Q: What does r²SCAN give for an ordered alloy formed by replacing 1 out of every 16 Ge atoms with O in Ge (Fd-3m, No. 227) (uncharged Imm2 Ge₁₅O, (111)[11-2] slip system, all stresses but the applied shear relaxed) (remark: the cell distorts with no load, and only one orientation of that was followed)?
A: The volumetric strain at a shear strain of 21% is -0.4 %, the volumetric strain at a shear strain of 24.5% is -0.6 %, the volumetric strain at a shear strain of 28% is -1.3 % and the volumetric strain at a shear strain of 31.5% is -2.3 %.

Task: estimate the r²SCAN result for Ti₂AlN (P6₃/mmc, No. 194) (Mₙ₊₁AXₙ structure, (0001) plane sheared along [1-100], remaining stresses relaxed to zero).
Answer: volumetric strain at a shear strain of 1.4% 0.0 %, volumetric strain at a shear strain of 3.5% 0.1 %, volumetric strain at a shear strain of 7% 0.4 %, volumetric strain at a shear strain of 10.5% 0.8 %, volumetric strain at a shear strain of 12.2% 1.1 % and volumetric strain at a shear strain of 12.7% 1.1 %

Task: estimate the r²SCAN result for InP (P63mc) (wurtzite structure, in tension along [2-1-10], other stresses relaxed).
Answer: ΔV/V0 at 1% tensile strain 0.5 %, ΔV/V0 at 2.5% tensile strain 1.1 %, ΔV/V0 at 5% tensile strain 2.1 %, ΔV/V0 at 7.5% tensile strain 2.9 %, ΔV/V0 at 10% tensile strain 3.7 % and ΔV/V0 at 12.5% tensile strain 4.2 %

Task: estimate the r²SCAN result for an ordered alloy formed by replacing 1 out of every 16 Mo atoms with Ge in Mo (Im-3m, No. 229) (neutral Mo₁₅Ge supercell, space group Pm-3m, uniaxial tension along [100], transverse stresses relaxed).
Answer: ΔV/V0 at 15% tensile strain 4.7 % and ΔV/V0 at 17.5% tensile strain 4.3 %

Q: What does r²SCAN give for AlAs (F-43m, No. 216) (compression ∥ [110], all other σij = 0) (remark: past the first instability in r2SCAN)?
A: The dilatation ΔV/V0 at an applied compressive strain of 14% is -8.7 %, the dilatation ΔV/V0 at an applied compressive strain of 16% is -10.2 %, the dilatation ΔV/V0 at an applied compressive strain of 18% is -11.4 %, the dilatation ΔV/V0 at an applied compressive strain of 19% is -11.7 % and the dilatation ΔV/V0 at an applied compressive strain of 20% is -12.0 %.

Task: estimate the r²SCAN result for BeTe (F-43m, No. 216) (under [100] uniaxial tensile stress) (remark: past the first instability in r2SCAN).
Answer: ΔV/V0 at 45% tensile strain 36.0 %, ΔV/V0 at 47.5% tensile strain 38.2 %, ΔV/V0 at 50% tensile strain 40.6 % and ΔV/V0 at 52.5% tensile strain 41.4 %

Task: estimate the GGA-PBEsol result for Fe (Im-3m) (in shear on (112) along [11-1], other stresses relaxed).
Answer: volumetric strain at a shear strain of 1.4% 0.0 %, volumetric strain at a shear strain of 3.5% 0.0 %, volumetric strain at a shear strain of 7% 0.3 %, volumetric strain at a shear strain of 10.5% 0.7 %, volumetric strain at a shear strain of 14% 1.3 % and volumetric strain at a shear strain of 17.5% 2.0 %

Task: estimate the r²SCAN result for an ordered alloy with Se on 1 of 16 Si sites in Si (Fd-3m) (neutral Si15Se cell of symmetry R3m, in shear on (111) along [11-2], other stresses relaxed) (remark: the cell distorts with no load, and only one orientation of that was followed; a metastable form, as the cell has a lower one with no load).
Answer: volumetric strain at a shear strain of 11.8% -0.3 %